Computed values

## Cs4Fe4O7F2 [P-3]
PBE results
magnetization M: 0.00 μB/atom